orthorhombic Y2RhAs (#38) / DFT-r2SCAN / absorption cross section per unit volume of a small sphere in water from 400 to 700 nm: 14 μm²/μm³ / absorption cross section per unit volume of a small sphere in water from 700 to 1350 nm: 5.5 μm²/μm³
Tl2BiScS4 (P2/m) / r²SCAN+rVV10 / electric field gradient (EFG) Vzz at bismuth nuclei: 3.25 ×10²¹ V/m² / electric field gradient asymmetry η at the bismuth nucleus: 0.12 / magnitude of e²qQ/h at the Bi site: 33.1 MHz / highest nuclear quadrupole resonance frequency of bismuth: 5.51 MHz / electric field gradient (EFG) Vzz at scandium nuclei: 0.85 ×10²¹ V/m² / electric field gradient asymmetry η at the scandium nucleus: 0.26
Sr4Rh2Ga3 (C2/m) / DFT-r2SCAN / number of electrons in occupied 4d states per Rh atom: 8.6 / barycentre of the filled part of the Rh 4d band referenced to the Fermi energy: -2.32 eV / number of electrons in occupied 4s states per Ga atom: 1.4 / barycentre of the filled part of the Ga 4s band referenced to the Fermi energy: -6.22 eV / number of electrons in occupied 4p states per Ga atom: 2.6 / barycentre of the filled part of the Ga 4p band referenced to the Fermi energy: -2.14 eV
orthorhombic CaCu5Si2 (#71) / DFT-r2SCAN / bandwidth of hyperbolic dispersion: 0.00 eV / mean imaginary part of the interband dielectric function from 800 to 2500 nm: 28